First-principles data

When Al2Te3 (aluminum telluride) (space group R3, no. 146) is calculated with GGA-PBE (remark: doubtful), the hole mass (harmonic mean over directions) is 0.476 m_e.
We ran DFT-LDA on InGa5N6 (space group Cm) (+1% uniaxial strain along [001]) and found that its hole mass (harmonic mean over directions) is 0.447 m_e, its energy relative to the unstrained cell is 1.165 meV/atom and its uniaxial stress, positive in tension is 3.180 GPa.
When BaSrZrSnO6 (space group F-43m) is calculated with GGA-PBEsol (remark: doubtful), the hole mass (harmonic mean over directions) is 1.170 m_e.
We ran DFT-LDA on ordered Ga0.5Al0.5BN2 (space group Cm, no. 8) (-1% biaxial strain parallel to (100)) and found that its hole mass (harmonic mean over directions) is 0.760 m_e.
When SnBaBr4 (space group P4/nmm, no. 129) (fixed PbSnBr4 cell) is calculated with rVV10, the hole mass (harmonic mean over directions) is 0.952 m_e.
We ran mBJ on PbSi4C5 (space group R3m, no. 160) and found that its hole mass (harmonic mean over directions) is 0.617 m_e.
When HfSi3O8 (space group P-4m2, no. 115) is calculated with rSCAN (remark: doubtful), the hole mass (harmonic mean over directions) is 1.760 m_e.
When Ba2SbI (space group P3m1, no. 156) is calculated with GGA-PBE (remark: doubtful), the hole mass (harmonic mean over directions) is 1.503 m_e.
When petedunnite (ZnCaSi2O6) (+0.75% [100]/[010] shear strain) is calculated with GGA-PBEsol, the hole mass (harmonic mean over directions) is 2.409 m_e, the energy relative to the unstrained cell is 0.098 meV/atom and the shear stress is 0.386 GPa.
We ran rSCAN on hexagonal lanthanum oxysulfide (-1.2% biaxial strain parallel to (10-10)) and found that its hole mass (harmonic mean over directions) is 1.436 m_e.
We ran GGA-PBE on BaCaTi2O6 (space group P4mm) (on the lattice of BaSrTi2O6) (remark: doubtful) and found that its hole mass (harmonic mean over directions) is 1.559 m_e.
When ordered MoSe0.75S1.25 (space group Cm, no. 8) (-1.2% biaxial strain parallel to (100)) is calculated with PBE+D3(BJ), the hole mass (harmonic mean over directions) is 0.882 m_e, the energy relative to the unstrained cell is 4.540 meV/atom and the mean in-plane stress, positive in tension is -3.216 GPa.
We ran vdW-DF on GeF2 (germanium difluoride) (space group Pnma, no. 62) (uniaxial strain ∥ [010]: +1.5%) (remark: doubtful) and found that its hole mass (harmonic mean over directions) is 6.022 m_e.
When Sn2HfGeO8 (space group Imm2, no. 44) is calculated with GGA-PBE, the hole mass (harmonic mean over directions) is 1.625 m_e.
When VTa3O10 (space group Pm, no. 6) is calculated with WC, the hole mass (harmonic mean over directions) is 2.351 m_e.
We ran GLLB-SC on Zn2Cd4Se3Te3 (space group Cm, no. 8) and found that its hole mass (harmonic mean over directions) is 0.229 m_e.
When Li3TaO4 (space group Pmn21) (+1% uniaxial strain along [001]) is calculated with GGA-PBEsol (remark: doubtful), the hole mass (harmonic mean over directions) is 3.700 m_e.
We ran GLLB-SC on ordered Cd0.5Hg0.5S (space group Cm, no. 8) and found that its hole mass (harmonic mean over directions) is 0.265 m_e.
When SnO2 (tin dioxide) (space group P4_2/nmc, no. 137) is calculated with r2SCAN+SOC, the hole mass (harmonic mean over directions) is 1.078 m_e.
When SnGeSiO6 (space group P2, no. 3) is calculated with r²SCAN (remark: doubtful), the hole mass (harmonic mean over directions) is 2.964 m_e.
When InF3 (indium fluoride) (space group Pm-3m, no. 221) (-1.2% biaxial strain parallel to (001)) is calculated with TASK (remark: doubtful), the hole mass (harmonic mean over directions) is 0.805 m_e.
We ran GGA-PBE on alpha-NaVO3 (space group C2/c) (-2% biaxial strain in the (001) plane) (remark: doubtful) and found that its hole mass (harmonic mean over directions) is 4.445 m_e.
We ran GFN1-xTB (tight binding) on hexagonal boron nitride (ε = +1.6% along [11-20], all other strain components zero) (remark: doubtful) and found that its hole mass (harmonic mean over directions) is 1.271 m_e.
When Sc2Ge2S5 (space group P-3m1, no. 164) is calculated with GLLB-SC, the hole mass (harmonic mean over directions) is 0.473 m_e.
We ran r²SCAN on CaCO3 (calcium carbonate) (space group Pnma, no. 62) (+1.6% biaxial strain parallel to (001)) (remark: doubtful) and found that its hole mass (harmonic mean over directions) is 2.800 m_e.
When ordered Si0.5Ge0.5 (space group Imm2, no. 44) (-0.5% biaxial strain parallel to (010)) is calculated with r²SCAN, the hole mass (harmonic mean over directions) is 0.167 m_e.
We ran r²SCAN on In2Sc2YN5 (space group R-3m, no. 166) and found that its hole mass (harmonic mean over directions) is 0.441 m_e.
We ran GLLB-SC on 2H-tin disulfide (+0.8% biaxial strain parallel to (0001)) and found that its hole mass (harmonic mean over directions) is 0.556 m_e.
We ran DFT-LDA on 3C-SiC (space group F-43m) (-1% uniaxial strain along [001]) and found that its hole mass (harmonic mean over directions) is 0.493 m_e. When unstrained SiC (3C, F-43m) is measured, the hole mass is 0.45 m_e.
When ordered ScIn0.5Ga0.5S3 (space group R3, no. 146) is calculated with vdW-DF-cx, the hole mass (harmonic mean over directions) is 3.205 m_e, the shear modulus (Hill average) is 27.17 GPa, the Young's modulus (Hill average) is 73.56 GPa, the elastic constant C11 is 125.5 GPa and the elastic constant C12 is 72.87 GPa.
When ScGa4InN6 (space group Cm, no. 8) is calculated with revPBE, the hole mass (harmonic mean over directions) is 0.546 m_e.
When Y2CdSe4 (space group Fd-3m) is calculated with RPBE, the hole mass (harmonic mean over directions) is 0.361 m_e.